compound  symmetry  case  functional  remark  result
Cr + Mo system (two neutral atoms in free space)  -  pair energy minus the sum of the isolated-atom energies, lowest state found  scalar-relativistic MP2  not checked against measurements  interaction energy (0.3 Å apart) 6827.4 eV; interaction energy (0.35 Å apart) 4548.0 eV; interaction energy (0.4 Å apart) 3163.5 eV; interaction energy (0.45 Å apart) 2271.5 eV; interaction energy (0.6 Å apart) 940.8 eV; interaction energy (0.7 Å apart) 523.7 eV
4H-SiC  P63mc  Y on C's site, on the 2a site with 4 Si neighbours at a mean 1.89 Å  DD-RSH-CAM  this method missed its lab check  transition level above valence band (+4/+3) 0.63 eV; transition level below conduction band (+4/+3) 2.71 eV; transition level above valence band (+3/+2) 1.36 eV; transition level below conduction band (+3/+2) 1.98 eV; transition level above valence band (+2/+1) 2.08 eV; transition level below conduction band (+2/+1) 1.26 eV